Computed values

With HISS + transition-state theory with r2SCAN prefactors, we obtain for an O vacancy in amorphous In-Ga oxide (In:Ga = 1:5) (mean over sites) (remark: a learned potential made the glass; not checked against measurements; leaves out hops that are too fast for the theory, which lowers the mean) a log10 of the lowest-barrier hop's rate per second (charge +2, the vacancy moves, at 100 °C) of 1.1, a log10 of the lowest-barrier hop's rate per second (charge +2, the vacancy moves, at 250 °C) of 4.5 and a log10 of the lowest-barrier hop's rate per second (charge +2, the vacancy moves, at 400 °C) of 6.4.

Calculations on Tc-doped 2H-MoTe$_2$ (P63/mmc) with 4.17% of Mo sites substituted (5.4×10²⁰ cm⁻³) (bulk layered crystal, periodic array of neutral dopants, at the undoped r2SCAN+rVV10 lattice, site symmetry mm2, no spin-orbit coupling) with TASK on r2SCAN+rVV10 geometries (remark: not checked against measurements; another form is close in energy, and other methods may prefer it) yield a shift on doping of the lowest level into which the conduction band edge splits (majority spin) of -0.086 eV, a spectral weight of the lowest level into which the conduction band edge splits (majority spin) of 54 %, a shift on doping of the second-lowest level into which the conduction band edge splits (majority spin) of 0.054 eV and a spectral weight of the second-lowest level into which the conduction band edge splits (majority spin) of 23 %.

With DD-r2SCAN, we obtain for C on O's site next to interstitial K in α-quartz SiO2 (space group P3221) (in its lowest form at each charge) (remark: depends on the cell's size; not checked against measurements) a relaxation volume (charge +1, Fermi level at the valence band top) of 42.3 Å³ and a relaxation volume (charge +1, Fermi level at the conduction band bottom) of 62.9 Å³.

With DFT-LDA, we obtain for Ca/Ta-codoped HfO$_2$ in the antipolar Pbca phase, 6.25 cation% Ca and 12.5 cation% Ta (stress-free, one quasi-random Hf26Ta4Ca2O64 cell) (remark: not checked against measurements) a shortest edge of the pseudocubic cell of 4.948 Å, a middle edge of the pseudocubic cell of 5.006 Å and a longest edge of the pseudocubic cell of 5.177 Å.

With B2GP-PLYP-D3(BJ)//ωB97X-D3(BJ), we obtain for the gas-phase dissociative ionization e⁻ + CoCp(C4H6) → Co(C4H6) + Cp⁺ + 2 e⁻ (ligand: butadiene) (remark: not checked against measurements; the double hybrid and the other functionals disagree; a ground state's spin is unsure) a thermochemical threshold energy at 0 K of 13.65 eV.

With r2SCAN+rVV10, we obtain for the etch step *Hf + *OH + HF(g) + NH3(g) → *Hf-F + H2O(g) + NH3(g) (HF turning OH into H2O, with NH3 as the proton's relay) on a-HfO$_2$ with 6.7 OH/nm² (1.19 nm² cell) (remark: not checked against measurements; a better way to the gas may need less; a higher saddle may lie on the way; one patch of a glass that a learned potential made; the saddle covers only a later part of the step) an overall barrier (largest rise from any state to a later one, desorption included) of 2.05 eV.

Calculations on the recoil ejection of S from the surface of pristine Mo(100) after an uptake of 10.1 S atoms nm⁻² (kick along the outward normal to the S atom, which has 4 S-Mo bonds to the surface and is outermost, 0.79 nm² cell at 0 K) with r2SCAN+rVV10 on r2SCAN geometries (remark: the same calculation in r2SCAN missed its lab check on differences between elements' cohesive energies) yield a frozen-atom removal energy (to take neutral S far away with every atom frozen) of 5.64 eV.

With HSE06 at r2SCAN's lattice, we obtain for Cl on Se's site next to interstitial H in zinc-blende ZnSe (space group F-43m) (charge 0, C2v symmetry, local vibrational mode: the 3rd highest of 4, a bend or wag of H across its bonds to Zn and Zn) a harmonic wavenumber (64-site cell, one k-point) of 586 cm-1.

Calculations on (Na, Al)-codoped w-ZnO with Na on 25% and Al on 25% of cation sites (stress-free, one quasi-random Zn24Na12Al12O48 cell) with HSE (remark: not checked against measurements) yield a longitudinal sound speed along c at open circuit of 6.37 km/s.

With HSE, we obtain for a complex of a beryllium-on-silicon substitution and a phosphorus-on-carbon substitution in 4H-silicon carbide (4H polytype, charge 0, spin 1/2, on the hexagonal site of Si and the quasi-cubic site of C, about C1 symmetry, nucleus: P with 1 Be at 2.12 Å and 3 Si at 2.16 to 2.17 Å, part of the defect and with the most spin) (remark: the isotropic part lacks core polarization) a principal ³¹P hyperfine value (smallest in size) of 326 MHz, a principal ³¹P hyperfine value (middle in size) of 329 MHz and a principal ³¹P hyperfine value (largest in size) of 665 MHz.

Calculations on a nickel interstitial in zircon-type ZrSiO$_4$ with r2SCAN with HSE06 band edges (remark: a lower state may be missing; the carriers may be the host's own; a charge may not be stable) yield a lowest stable charge of -2 e.

Calculations on diffusion of the pair of substitutional B and a vacancy on Si sites along the (101) twin boundary in MnP-type NiSi with r²SCAN (remark: not checked against measurements) yield a segregation energy from the same defect in bulk NiSi (negative if bound) of -0.05 eV.

With PBEsol + transition-state theory with r2SCAN vibrations, we obtain for IrAl (space group Pm-3m) (stoichiometric crystal) (remark: the same calculation in r2SCAN missed its lab check on diffusion in compounds; pairs of vacancies form at almost no cost in this crystal; a lower path may exist) a Arrhenius activation energy at 300 °C of the net-transport (not tracer) diffusivity of Ir of 3.34 eV, a log10 of the net-transport (not tracer) diffusivity of Ir in cm²/s at 100 °C of -48.0, a log10 of the net-transport (not tracer) diffusivity of Ir in cm²/s at 300 °C of -32.3, a log10 of the net-transport (not tracer) diffusivity of Ir in cm²/s at 400 °C of -27.9 and a prefactor of the net-transport (not tracer) diffusivity of Ir of 0.001 cm²/s.

With r2SCAN molecular dynamics, we obtain for a primary knock-on arsenic atom in ordered In$_{0.5}$Ga$_{0.5}$As (CuAu-ordered zinc blende structure, bonded to 2 Ga and 2 In, 144-atom cell at 0 K, kicked along [1 -0.47 -0.69], 56° from pointing at a bonded neighbour, on a line that passes 1.2 Å from the In atom 4.8 Å ahead, one trajectory after a recoil of 13.1 eV) a potential energy over the perfect crystal's (at 61.86 fs) of 7.95 eV, a potential energy over the perfect crystal's (at 89.78 fs) of 8.59 eV, a potential energy over the perfect crystal's (at 136.16 fs) of 10.02 eV, a potential energy over the perfect crystal's (at 203.66 fs) of 9.29 eV, a potential energy over the perfect crystal's (at 300.84 fs) of 10.05 eV and a potential energy over the perfect crystal's (at 450.84 fs) of 9.13 eV.

Calculations on a tin-on-molybdenum substitution in molybdenum phosphide (space group P$\bar{6}$m2) (rich limits set by the pure elements or spontaneous vacancies, ignoring other compounds) with r²SCAN (remark: not checked against measurements) yield a solution energy (Mo-rich, Sn from bulk Sn) of 4.99 eV and a solution energy (P-rich, Sn from bulk Sn) of 3.58 eV.

Calculations on an atom of copper replacing aluminum at the coincidence interface joining the (110) face of NiAl to the (0001) face of ruthenium (most stable site, one solute atom per 0.93 nm², matched at 8:15 surface cells, rotated by 30°, Ru strained by -0.2% and -2.2%) with r²SCAN (remark: an idealized interface, with no sites tried inside the Ru) yield a shortest Cu-Ni distance from the solute of 2.50 Å, a shortest Cu-Al distance from the solute of 2.61 Å, a Bader charge of the Cu solute of -0.20 e and a Voronoi volume of the Cu solute of 12.0 Å³.